Simulation summary

| Compound | Symmetry | System | Functional | Remark | Result |
|---|---|---|---|---|---|
| O3/H/Si0.5Ge0.5(100)-(2×1) with 1 ML H, i.e. one H per surface dimer atom | - | coverage 0.82 per nm², intact | HSE06-D3//r²SCAN+rVV10 | not checked against measurements; one random arrangement of the alloy; at best metastable, as a reacted form is lower in r2SCAN+rVV10; a bond of the surface opens | adsorption energy (negative if bound) -3.12 eV |
| entrance-channel complex of the gas-phase MoF6 + Si(NH2)(OSiH3)3 → Mo(NH2)F5 + SiF(OSiH3)3 reaction | - | singlet; second reactant: a molecular model of an amino group on oxide; surface modeled: silicon oxynitride | ωB97X-D3(BJ) | - | Mo-F distance (bond that the reaction breaks) 1.88 Å; Mo-F Mayer bond order (bond that the reaction breaks) 0.84; Si-N distance (bond that the reaction breaks) 1.79 Å; Si-N Mayer bond order (bond that the reaction breaks) 0.94; Mo-N distance (bond that the reaction forms) 2.25 Å; Mo-N Mayer bond order (bond that the reaction forms) 0.62 |
| HfO2 | Pca2_1, #29 | Ta on the Hf site | DFT-HSE06 | this method missed its lab check on levels | zero phonon line (hole capture at charge 0) 4.68 eV; relaxation energy (hole capture at charge 0) 0.91 eV; mean phonon energy (hole capture at charge 0) 78 meV; lower bound on the Huang Rhys factor (hole capture at charge 0) 11.7; classical barrier to nonradiative capture (hole capture at charge 0) 3.91 eV; emission peak if radiative (hole capture at charge 0) 3.77 eV |
| a-SiO_x with x = 1.75 (simulation cell: Si40O70) | - | reaction Si-O + NH3 → Si-NH2 + H-O of one molecule with one Si-O bond, at one 1.63 Å bond picked for a low product, with the attacked Si bonded to 4 O, and the leaving O to 2 Si at an angle of 139° to the bond | PBE0-D3(BJ) on r²SCAN+rVV10 geometries | not checked against measurements; the glass is a bond-switching model | energy of the molecule beside the bond before it reacts (relative to the free gas and the empty glass) -0.37 eV |
| hydroxylated (0001) surface of α-Al2O3 with a bridging OH density of 15.3 nm⁻² | - | reaction O-H* + AlCl3 → O-AlCl2* + HCl (first ligand exchange), 1.37 nm² cell | r²SCAN+rVV10 | - | zero-point correction to the activation barrier (from the adsorbed state) -0.14 eV; zero-point correction to the transition-state energy (relative to the separated reactants) -0.10 eV; zero-point correction to the adsorption energy before reaction 0.05 eV; zero-point correction to the reaction energy (from the separated reactants to the separated products) -0.12 eV |
| B at the Σ7 (21-30)[0001] symmetric tilt grain boundary in hcp Ru | - | interstitial, 3.28 solute atoms per nm² | DFT-r2SCAN | the solute changed the boundary's structure | shortest B-Ru distance 2.07 Å; Bader charge of the B solute -0.14 e; expansion normal to the boundary, relative to the clean one 0.12 Å |
| amorphous oxide with a metal composition of In:Ga:Zn = 1:4:1 | - | In atom (neighbours O at 2.04, 2.11, 2.15, 2.18 and 2.22 Å; nearest metal Ga at 2.94 Å; 4.61 Å from the defect) at an O vacancy (charge +1; the missing O was bonded to 1 In and 2 Ga; nearest metals Ga at 1.7 Å, In at 2.2 Å, Ga at 2.7 Å, In at 3.4 Å and Ga at 3.4 Å) | DFT-r2SCAN | not checked against measurements; a learned potential made the glass; this method's Ga and In couplings were 30 to 70% too small in two measured radicals; the isotropic part lacks core polarization; this form is never the stable one in HSE06 | isotropic ¹¹⁵In hyperfine coupling 236 MHz; principal ¹¹⁵In hyperfine value (smallest in size) 229 MHz; principal ¹¹⁵In hyperfine value (middle in size) 231 MHz; principal ¹¹⁵In hyperfine value (largest in size) 248 MHz |
| clean (110) surface of tungsten | - | reaction SiPh(OMe)3 → SiPh(OMe)2* + OMe* (SiPh(OMe)3 = trimethoxy(phenyl)silane), 1.13 nm² cell | RPBE//r²SCAN+rVV10 | not checked against measurements | reaction energy (from the separated reactants to the adsorbed products, with the surface annealed) -1.35 eV |